1. Ag2O, (111) thin film, approximately 11 Å thick, with Se on the outermost O sites: PBEsol average nearest-neighbour interatomic distance 2.095 Å, separation of the outermost nuclei along the surface normal 11.09 Å, nearest-neighbour distance from a substitution site to the rest of the slab 2.420 Å
2. B4P3N, sheet: PBE average nearest-neighbour interatomic distance 1.650 Å, separation of the outermost nuclei along the surface normal 0.000 Å, unit cell dimension a 6.098 Å, average distance from N to its 3 nearest neighbors 1.525 Å, average distance from P to its 3 nearest neighbors 1.847 Å
3. Fe in Fm-3m, (001) surface, 11.9 Å film: PBEsol (remark: doubtful) average nearest-neighbour interatomic distance 2.358 Å, film thickness measured between the outermost atomic centers 10.06 Å, separation of the closest pair of atoms 2.332 Å
4. In3Al2NAs4 in R3m, (010) surface, 8.1 Å film: PBEsol average nearest-neighbour interatomic distance 2.381 Å, film thickness measured between the outermost atomic centers 7.208 Å, separation of the closest pair of atoms 2.088 Å
5. (001)-oriented HfZr2N3 surface in I4/mmm, 20.6 Å thin film: PBE average nearest-neighbour interatomic distance 2.252 Å, film thickness measured between the outermost atomic centers 18.38 Å, separation of the closest pair of atoms 2.177 Å
6. (010)-oriented CrF2 surface in P2_1/c, 11.6 Å thin film: PBEsol average nearest-neighbour interatomic distance 1.955 Å, film thickness measured between the outermost atomic centers 10.93 Å, separation of the closest pair of atoms 1.934 Å
7. (001)-oriented rock-salt HfC surface in Fm-3m, 4.6 Å thin film: PBEsol average nearest-neighbour interatomic distance 2.194 Å, film thickness measured between the outermost atomic centers 2.221 Å, separation of the closest pair of atoms 2.194 Å
8. TiO2(B) in C2/m, (100) surface, 11.6 Å film: LDA average nearest-neighbour interatomic distance 1.829 Å, film thickness measured between the outermost atomic centers 10.03 Å, separation of the closest pair of atoms 1.726 Å